First-principles data

compound  symmetry  case  theory  remark  result
MoO2Cl2 + Al(CH3)3 → MoO2(CH3)Cl + Al(CH3)2Cl (gas-phase ligand exchange)  -  -  transition-state theory with Eckart tunneling on r²SCAN-D4//ωB97X-D3(BJ)  not checked against measurements; overstated, as the saddle lies below the reactants  log₁₀ of the rate coefficient in cm³ molecule⁻¹ s⁻¹ at 100 °C in the high-pressure limit -9.8; log₁₀ of the rate coefficient in cm³ molecule⁻¹ s⁻¹ at 200 °C in the high-pressure limit -10.8; log₁₀ of the rate coefficient in cm³ molecule⁻¹ s⁻¹ at 300 °C in the high-pressure limit -11.5; log₁₀ of the rate coefficient in cm³ molecule⁻¹ s⁻¹ at 400 °C in the high-pressure limit -11.9
amorphous form of InGaZnO4  -  13 non-hydroxyl O atoms (those within 4 Å of the defect) at interstitial H (charge -1; as a hydroxyl; nearest metals Zn at 2.3 Å, In at 2.4 Å, Zn at 2.4 Å, Zn at 2.5 Å and Zn at 2.8 Å)  r²SCAN  not checked against measurements; a learned potential made the glass; it may ionize in a larger cell; metals trap two of the electrons, and in HSE06 such forms are almost never as stable as charge +1; includes a lasting rearrangement of the glass; without the cell's charged background, about 0.2 eV higher per unit of positive charge  average defect-induced change in the initial-state O 1s binding energy of the same atoms 0.12 eV
solute Cl atom at the [001] symmetric tilt CSL boundary Σ17(410) in fcc Cu  -  A = 0.79 nm² per solute  RPBE  only its sign in r2SCAN was checked against measurements  change in ideal work of separation per segregant atom, Rice-Wang thermodynamic model, segregant remaining at its as-fractured site (negative if embrittling) -2.68 eV
aqueous complexation reaction [Al(H2O)6]³⁺ + SO4²⁻ = [Al(SO4)(H2O)5]⁺ + H2O  -  ligand, in any protonation state: sulfate  ωB97M-V/SMD//B3LYP-D4 with no outer waters  this method missed its lab check; the method's mean absolute error on like measurements is 8.1 log units  base-10 logarithm of the binding constant K at 25 °C 17.2; standard Gibbs free energy change for the reaction at 25 °C -98.4 kJ/mol
free-standing (110) slab of tetragonal (P42/nmc) HfO2 with 8 cation layers  -  clean slab, indexed to a 3.6 × 3.6 × 5.2 Å bulk cell  HSE06 on r²SCAN+rVV10 geometries  not checked against measurements  energy of the parent bulk crystal relative to the bulk monoclinic (P21/c) phase 154.7 meV per cation
Ca2HfO4 in the Ruddlesden-Popper structure  -  (001) epilayer with -2% biaxial strain, Pbca structure, axes follow the ideal RP unit cell, labeled so that a ≤ b  GGA-PBEsol  the same calculation in r2SCAN+rVV10 missed its lab check; r2SCAN+rVV10 missed a lab check of how strain shifts anatase's soft mode  soft-mode wavenumber along a 84 cm-1; polar soft-mode frequency ωSM along b 84 cm-1; soft-mode frequency along the c axis 192 cm-1; soft-mode share of the a-axis lattice permittivity 0.17; ratio of the soft-mode dielectric strength to the ionic permittivity along b 0.17; soft-mode fraction of the ionic dielectric constant along c 0.40
Fe(C3H5NO2S)(H2O)3⁺ (aq)  -  octahedral, sextet, ligand bound by 1 amine N, 1 carboxyl O and 1 thiol S; ligand, in any protonation state: L-cysteinate  B3LYP-D4/C-PCM with 12 explicit outer waters  a ligand is largely a radical, so the oxidation state is only formal  avg. d(Fe–O_carboxyl) 2.067 Å; avg. d(Fe–N_amine) 2.164 Å; mean bond length from Fe to the ligand's thiol S 2.367 Å; ⟨r(Fe–OH2)⟩ 2.100 Å; no. of H-bonds donated to outer H₂O 8; H-bond count with outer waters (solute as acceptor) 5
Ru(0001) with 1 ML of H in fcc sites  -  C atom (bonded to H and 2 N; C-N 1.32 to 1.34 Å) of intact adsorbed 1,2,4-triazole, at a coverage of 0.99/nm²  PBEsol ΔSCF on r²SCAN+rVV10 geometries  its lab check passed, but had no case like this; a charge-transfer final state, so the main line may lie higher  C 1s BE (vs. EF, one-point calibration to experiment) 286.35 eV
perovskite (CaTiO3)_8 containing 1 Ti-site Nb and 1 O-site N  -  most stable configuration found, fully relaxed, P1 symmetry, pseudocubic a ≤ b ≤ c  LDA  the same calculation in r2SCAN+rVV10 missed its lab check; functionals disagree on how polar it is; the cell is polar, so this may be a frozen ferroelectric's response  soft-mode wavenumber along a 112 cm-1; polar soft-mode frequency ωSM along b 75 cm-1; soft-mode frequency along the c axis 81 cm-1; soft-mode share of the a-axis lattice permittivity 0.10; ratio of the soft-mode dielectric strength to the ionic permittivity along b 0.41; soft-mode fraction of the ionic dielectric constant along c 0.17
amorphous In-Ga-Zn oxide (In:Ga:Zn = 3:1:2)  -  O atom (bonded to 2 In and 1 Ga; 3.41 Å from the defect) at interstitial H (charge -1; as a hydroxyl; nearest metals Ga at 2.4 Å, In at 2.6 Å, In at 2.7 Å, Zn at 3.3 Å and In at 3.6 Å)  LAK on r²SCAN geometries  such values missed their lab check; a learned potential made the glass; it may ionize in a larger cell; metals trap two of the electrons, and in HSE06 such forms are almost never as stable as charge +1  C_Q(¹⁷O) 4.69 MHz
ScAl7N8  Cm  interstitial Ni, an ordered alloy  r²SCAN  a lower state may be missing  m_loc(Ni), q = +3, PAW-sphere projection 0.69 Bohr magnetons; m_loc(Ni), q = +2, PAW-sphere projection 1.34 Bohr magnetons; m_loc(Ni), q = +1, PAW-sphere projection 0.81 Bohr magnetons; m_loc(Ni), q = -1, PAW-sphere projection 0.16 Bohr magnetons
O-covered Ir(111) (0.25 ML, fcc sites, 2×2)  -  Ga atom (bonded to 3 C, and to O of the surface) of intact adsorbed GaEt3, at a coverage of 0.98/nm²  r²SCAN ΔSCF on r²SCAN+rVV10 geometries  its lab check passed, but had no case like this; its calibration, in a metal, may not carry over; at best metastable, as a reacted form is lower  Ga 2p3/2 BE (vs. EF, one-point calibration to experiment) 1115.53 eV
SiHI3 adsorbed on Si-terminated Mo3Si(110)  -  -  detailed balance with unit sticking on optB88-vdW//rev-vdW-DF2  the same calculation in rev-vdW-DF2 missed its lab check on binding energies  log10 of the rate constant for desorption in s⁻¹ at 200 °C -6.6; log10 of the rate constant for desorption in s⁻¹ at 300 °C -2.5; log10 of the rate constant for desorption in s⁻¹ at 400 °C 0.4
the gas-phase reaction NHCHCHNH → NHCHCNH + H  -  -  PBE0-D3(BJ)  not checked against measurements  heat of reaction, ΔH, at 298 K 373.1 kJ/mol; entropy of reaction at 298 K and 1 bar 133 J/(mol K)
Si3N4(0001) (β phase, NH2: 6.0 nm⁻², NH: 6.0 nm⁻²)  -  N atom (in BCl2H5HfN3; bonded to H, B and Hf; donating an H bond to N) of the adsorbed product of the step Hf-N-H* + BCl3 → Hf-N-BCl2* + HCl (earlier: HfCl4 binds at N-H and loses Cl as HCl, then NH3 replaces the grafted group's Cl with NH2, releasing HCl (three times)), at a coverage of 0.67/nm²  r²SCAN ΔSCF on r²SCAN+rVV10 geometries  its lab check passed, but had no case like this; the product may have lower forms  N 1s binding energy (referenced to the vacuum level of the adsorbate-free surface, calibrated to one measured line) 400.03 eV; EB(N 1s) − EB(substrate N 1s) -0.39 eV; N 1s initial-state shift vs. the substrate line -0.60 eV; relaxation contribution to the N 1s chemical shift with respect to the substrate peak 0.21 eV
interstitial N at the (113) twin boundary of C54-TiSi2  -  2.79 solute atoms per nm², with a the shortest axis and c the longest  LAK + Landauer transport  the same calculation in r2SCAN missed its lab check on pure metals' clean boundaries; may not be converged  solute contribution to the specific grain boundary resistance 0.3 fΩ m²; resistance–area product (RA) 1.96 fΩ m²; electron reflection coefficient R (mean) 54.1 %; Landauer conductance per unit area 0.2768 ×10¹⁵ S/m²
In–O bond cleavage in the indium silicate cluster model [In(OH)3–OSi(OH)3]⁻ by aqueous HF  -  3 additional explicit waters, etchant concentration 1 mol/L, via initial coordination of the entering group to the metal  ωB97M-V/C-PCM//B3LYP-D4  this method missed its lab check; the change with temperature is unreliable; the metal has fewer neighbors than in many solids, so may react far more easily than its film; the metal may hold too few waters; ωB97M-V's barriers on metals are below measured ones; forms with a further bridge, which can be much lower, were left out  log10 k (Eyring, per bond, k in s⁻¹, 80 °C, 1 M etchant) 7.6
amorphous In-Ga-Zn oxide (In:Ga:Zn = 1:3:2)  -  O atom (of a hydroxyl; neighbours Ga at 2.05 Å (which has 5 O), Zn at 2.09 Å (4 O), Zn at 2.30 Å (5 O); H at 0.971 Å; 0.97 Å from the defect) at interstitial H (charge -1; as a hydroxyl; nearest metals Zn at 2.4 Å, Zn at 2.5 Å, Ga at 2.5 Å, Zn at 2.8 Å and In at 3.1 Å)  r²SCAN  not checked against measurements; a learned potential made the glass; metals trap two of the electrons, and in HSE06 such forms are almost never as stable as charge +1; includes a lasting rearrangement of the glass; without the cell's charged background, about 0.2 eV higher per unit of positive charge; with the core hole its sign may differ  O 1s BE shift (initial state only) vs. mean O BE of the defect-free film 0.49 eV; O 1s binding energy shift in the initial-state approximation, relative to the same atom without the defect 0.71 eV
rutile TiO2 with 1 Sb for Ti and 1 N for O in 8 formula units  -  lowest arrangement found, stress-free, space group Imm2  HSE06 on r²SCAN+rVV10 geometries  not checked against measurements  calculated band gap Eg 3.1 eV
the aqueous equilibrium [Cd(H2O)7]²⁺ + C2H3N3 ⇌ [Cd(C2H3N3)(H2O)5]²⁺ + 2 H2O  -  ligand, in any protonation state: 1,2,4-triazole  PBE0-D3(BJ)/SMD//B3LYP-D4 with no outer waters  the same calculation in ωB97M-V/SMD missed its lab check; the method's mean absolute error on like measurements is 8.8 log units  base-10 logarithm of the binding constant K at 25 °C 3.2
CH3 precursor or reactant on an unpassivated cubic TaN (100) surface, distorted  -  molecular adsorption, coverage 0.65 nm⁻²  vdW-DF2  the thin slab distorts; the surface is metastable, as it has a lower form  min. d(C–Ta), adsorbate C to surface Ta 2.24 Å
4H-SiC(0001):H (one Si–H bond per topmost Si)  -  reaction Si-H* + MoOCl4 → Si-Cl* + MoHOCl3, 0.98 nm² surface unit cell  HSE06-D3(BJ)//r²SCAN+rVV10  r2SCAN+rVV10 missed its lab check on barriers; on the hexagonally stacked one of this polytype's two terraces  apparent barrier (transition state vs. separated reactants) 1.15 eV
amorphous SiO2 with a methylated surface, used as a model of SiOCH, having 2.8 Si-CH3 and 1.4 OH per square nanometer  -  reaction PH3 → PH2* + H* (with the H going to the surface's O, opening one of the surface's Si-O bonds), 1.45 nm² surface unit cell  HSE06-D3(BJ)//r²SCAN+rVV10  r2SCAN+rVV10 missed its lab check on barriers; a lower path may exist; one patch of a glass that a learned potential made; the slab may have a lower form  ETS − EIS, with the adsorbed state as initial state (IS) 2.81 eV; apparent barrier (transition state vs. separated reactants) 2.30 eV
monoclinic (P21/c) HfO2 with Gd on 6.25% of the cation sites, Si on 3.12% of the cation sites and compensating vacancies on 1.56% of the O sites  -  stress-free, one quasi-random Hf29Gd2SiO63 cell  HSE  not checked against measurements; 4f levels left out  calculated band gap Eg (counting any defect levels) 5.7 eV
wurtzite Zn0.67Mg0.33O with S on 4.17% of the anion sites  -  stress-free, one quasi-random Zn32Mg16O46S2 cell, single domain  r²SCAN  not checked against measurements  piezoelectric coefficient e33 1.39 C/m²; piezoelectric coefficient e31 -0.61 C/m²; piezoelectric coefficient e15 -0.45 C/m²; thin-film piezoelectric stress constant e31,f (clamped) -1.34 C/m²
gas-phase dissociative electron attachment e⁻ + Ir(OMe) → Ir + OCH3⁻  -  -  CCSD(T)//ωB97X-D3(BJ)  not checked against measurements  thermodynamic threshold energy at 0 K 1.36 eV
the gas-phase ligand exchange TaCl5 + SiH(CH3)3 → TaHCl4 + SiCl(CH3)3  -  -  ωB97M-V//ωB97X-D3(BJ)  -  κ_Eckart (highest TS, 100 °C) 1; κ_Eckart (highest TS, 200 °C) 1; κ_Eckart (highest TS, 300 °C) 1; κ_Eckart (highest TS, 400 °C) 1
amorphous form of Ga2O3  -  O atom (bonded to 3 Ga at 1.84 to 2.03 Å) (the higher in coupling of 2 such), pristine, quenched model 1  LAK on r²SCAN geometries  such values missed their lab check; a learned potential made the glass  C_Q(¹⁷O) 6.15 MHz
Si(100)-(2×1):H (one H on each dimer atom) with 5.1 H per nm² replaced by Br  -  reaction H(surface) + HBr(g) → Br(surface) + H2(g), surface unit cell of 1.18 nm²  rev-vdW-DF2//r²SCAN+rVV10  r2SCAN+rVV10 missed its lab check on metals  integral reaction energy at this coverage, averaged from zero coverage -0.88 eV; average reaction energy from 3.4 per nm² to this coverage -0.81 eV
aqueous Sc(OH)2(H2O)-NHSc(OH)2(H2O) + F⁻ reaction (Sc–N cleavage, ScN cluster model)  -  3 additional explicit waters, etchant concentration 1 mol/L, via initial coordination of the entering group to the metal  ωB97M-V/C-PCM//B3LYP-D4  this method missed its lab check; includes the metal's uptake of water; the metal may hold too few waters; forms with a further bridge, which can be much lower, were left out  G_rel of the reactant complex (RC) at 25 °C, with the infinitely separated reactants set to zero -49.5 kJ/mol; Gibbs free energy of the first transition state (Sc-F bond formation) relative to the separated reactants at 25 °C -33.4 kJ/mol; Gibbs free energy of the intermediate (bond intact, new non-water ligand on the metal) relative to the separated reactants at 25 °C -106.2 kJ/mol; Gibbs free energy of TS2 (Sc–N bond cleavage with H transfer) relative to the separated reactants at 25 °C -52.6 kJ/mol; Gibbs free energy change from the separated reactants to the product complex at 25 °C -128.7 kJ/mol
cubic carbon (C)  Fd-3m  -  GGA-PBEsol  -  d(C–C) for the 4 nearest C neighbours 1.54 Å; C–C bond-stretching force constant (4 nearest C neighbours) 14.2 eV/Å²
amorphous In-Ga oxide (In:Ga = 2:1)  -  O atom (bonded to 5 In at 2.23 to 2.39 Å), defect-free, quenched sample 2  LAK on r²SCAN geometries  such values missed their lab check; a learned potential made the glass  C_Q(¹⁷O) -2.14 MHz